When Fe2O3 (haematite, R-3c) is measured, the mean surface energy is 1.357 J/m² (surface free energy in vacuo). With GGA-PBEsol, we obtain for the (0001) surface of Fe2O3 in R-3c (8.8 Å film) a γ_surf of 1.45 J m⁻². Calculations on NiIrGeSi(110) surface in Pmm2, No. 25 (4.5 Å film) with DFT-LDA (remark: doubtful: it includes the strain energy of another functional's geometry) yield a γ_surf of 1.38 J m⁻². Calculations on InCsSe3(100) surface in P21/c, No. 14 (8.0 Å film) with DFT-LDA (remark: doubtful: it includes the strain energy of another functional's geometry) yield a γ_surf of 0.13 J m⁻². Calculations on ordered Hg0.8Zn0.2Te(100) surface in Imm2, No. 44 (6.7 Å film) with PET-OMat-S+D3(BJ) (machine-learned potential) yield a γ_surf of 0.31 J m⁻². Calculations on ordered In0.6Al0.4P0.8As0.2(11-20) surface in R3m, No. 160 (6.1 Å film) with PET-OMat-S (machine-learned potential) yield a γ_surf of 0.63 J m⁻². With r²SCAN, we obtain for cubic boron monoarsenide(110) surface (20.4 Å film) a γ_surf of 1.60 J m⁻². With r²SCAN, we obtain for SiAl2(10-10) surface in P-3m1, No. 164 (22.2 Å film) (remark: doubtful: it includes the strain energy of another functional's geometry) a γ_surf of 0.89 J m⁻². In experiments on the (0001) surface of Zn (P63/mmc), the surface energy is 0.575 J/m² (hcp, single crystal, (0001) face, cleavage). With PET-OMat-S (machine-learned potential), we obtain for hexagonal close-packed zinc metal(0001) surface (7.4 Å film) a γ_surf of 0.41 J m⁻².